[DFT-r2SCAN] rhombohedral PtAg3 (11-20) (R-3m, No. 166), 7.0 Å thick layer: WF = 4.32 eV
[DFT-PBEsol] YHfN2 (R-3m), (11-20) surface, 4.9 Å film: WF = 2.94 eV
[DFT-r2SCAN] Mg5Sc4 (I4/mmm), (100) surface, 9.4 Å film: WF = 3.51 eV
[DFT-r2SCAN] CeRuSi3 (I4mm), (100) surface, 10.4 Å film: WF = 4.09 eV
[DFT-HSE06] rhombohedral Sc4IrCoNi2 (11-20) (R-3m, No. 166), 11.1 Å thick layer: WF = 3.82 eV
[DFT-HSE06] tetragonal Ti2RuSi2 (100) (P4/mbm, No. 127), 12.3 Å thick layer: WF = 4.37 eV
[DFT (LDA)] Ti6Al2C (Fm-3m), (111) surface, 18.9 Å film (remark: doubtful): WF = 4.45 eV
[optB88-vdW] CrB-type NbB (100), 8.2 Å thick layer: WF = 4.24 eV [expt.: NbB (Cmcm): work function = 3.58 eV (extrapolated to 0 K from linear high-temperature dependence)]
[DFT-PBEsol] TiPdCuIn (F-43m), (110) surface, 8.9 Å film: WF = 4.37 eV
[DFT-PBEsol] tetragonal TiCuSb (001) (I4/mmm, No. 139), 13.4 Å thick layer: WF = 3.73 eV
[DFT-HSE06] hexagonal Mg4IrPtIn2 (11-20) (P-6m2, No. 187), 6.9 Å thick layer: WF = 4.14 eV
[DFT-PBEsol] trigonal Ta2NbC3 (10-10) (P-3m1, No. 164), 5.4 Å thick layer: WF = 4.31 eV
[DFT-HSE06] tetragonal Nb3Ru4Cu (100) (I4/mmm, No. 139), 11.0 Å thick layer: WF = 4.56 eV
[DFT-PBEsol] orthorhombic Ir3Zn (100) (Imm2, No. 44), 4.1 Å thick layer: WF = 4.81 eV
[DFT-r2SCAN] monoclinic IrAsTe (001) (P21/c, No. 14), 6.2 Å thick layer: WF = 4.76 eV
[WC] SrMg2In6 (Immm), (100) surface, 8.9 Å film: WF = 3.40 eV